Simulation summary

1. Al$_{2}$Ga$_{2}$N$_{2}$PAs (Amm2), Amm2 order with 50% unlike pairs: DFT (LDA) density of states within about 0.4 eV of the Fermi level 0.098 states/eV per atom
2. Co$_{3}$Ni$_{3}$Cu$_{2}$ (Pmn2$_{1}$), +2.25% shear strain between [010] and [100]: BEEF-vdW density of states within about 0.4 eV of the Fermi level 1.109 states/eV per atom, spin polarisation near the Fermi level -68.71 %, largest spin moment on one atom 1.673 μB
3. NbW$_{3}$S$_{3}$Se$_{5}$ (P3m1): r²SCAN+D3(BJ) density of states within about 0.4 eV of the Fermi level 0.244 states/eV per atom
4. Mo3IrPtAl3 (R3): HSE03 density of states within about 0.4 eV of the Fermi level 0.659 states/eV per atom
5. Ca$_{2}$PdIrIn (Pnma): DFT-PBEsol density of states within about 0.4 eV of the Fermi level 0.458 states/eV per atom, energy relative to the Pmmn order with 0% unlike pairs 16.68 meV/atom
6. Cu$_{9}$Hg$_{2}$Ge (P4/mmm), on the lattice of Cu9Zn2Ge: DFT (LDA) density of states within about 0.4 eV of the Fermi level 0.251 states/eV per atom
7. TiVSn$_{2}$S$_{8}$ (P-3m1), -2.4% biaxial strain in the (0001) plane: rVV10 density of states within about 0.4 eV of the Fermi level 0.281 states/eV per atom, spin polarisation near the Fermi level 56.57 %, largest spin moment on one atom 1.084 μB, energy relative to the unstrained cell 11.57 meV/atom, mean in-plane stress, positive in tension -3.871 GPa
8. V$_{5}$Te$_{8}$ (C2/m): N12 density of states within about 0.4 eV of the Fermi level 0.942 states/eV per atom, spin polarisation near the Fermi level 13.39 %, largest spin moment on one atom 1.487 μB